First-principles data

P<sub>2</sub>Pd<sub>5</sub> (No. 15) was studied in DFT-r2SCAN, where its C<sub>abs</sub>/V of a small sphere in water (400–700 nm) equals 20 μm²/μm³ and its C<sub>abs</sub>/V of a small sphere in water (700–1350 nm) equals 5.6 μm²/μm³.